1. amorphous InGaZnO4, O atom (bonded to 1 In and 2 Ga; 2.42 Å from the defect) at an O vacancy (charge +2; the missing O was bonded to 2 In and 1 Zn; nearest metals Zn at 2.1 Å, In at 2.2 Å, In at 2.4 Å, Ga at 3.1 Å and Ga at 3.4 Å): r²SCAN (remark: not checked against measurements; a learned potential made the glass; without the cell's charged background, about 0.2 eV higher per unit of positive charge; with the core hole its sign may differ) initial-state O 1s core-level shift (CLS) from the mean O binding energy in the defect-free film 0.16 eV, ΔE_B(O 1s, initial state) with respect to the same site in the defect-free cell 0.43 eV
2. amorphous mixed oxide of indium, gallium and zinc in the atomic proportions 4:2:3, O atom (bonded to 2 Ga and 1 Zn; 2.68 Å from the defect) at interstitial H (charge -1; as H on metal; nearest metals Ga at 1.8 Å, In at 1.8 Å, Zn at 2.5 Å, In at 2.8 Å and Ga at 2.8 Å): r²SCAN (remark: not checked against measurements; a learned potential made the glass; usually not the lowest form at this charge; without the cell's charged background, about 0.2 eV higher per unit of positive charge; with the core hole its sign may differ) initial-state O 1s core-level shift (CLS) from the mean O binding energy in the defect-free film -0.12 eV, ΔE_B(O 1s, initial state) with respect to the same site in the defect-free cell -0.21 eV
3. amorphous mixed oxide of indium, gallium and zinc in the atomic proportions 2:1:1, O atom (bonded to 2 In and 2 Zn; 3.76 Å from the defect) at interstitial H (charge -1; as a hydroxyl; nearest metals Ga at 2.4 Å, In at 2.7 Å, In at 2.9 Å, Zn at 2.9 Å and In at 3.1 Å): r²SCAN (remark: not checked against measurements; a learned potential made the glass; the structure isn't a minimum in HSE06; it may ionize in a larger cell; metals trap two of the electrons, and in HSE06 such forms are almost never as stable as charge +1; includes a lasting rearrangement of the glass; without the cell's charged background, about 0.2 eV higher per unit of positive charge; with the core hole its sign may differ) initial-state O 1s core-level shift (CLS) from the mean O binding energy in the defect-free film 0.19 eV, ΔE_B(O 1s, initial state) with respect to the same site in the defect-free cell 0.17 eV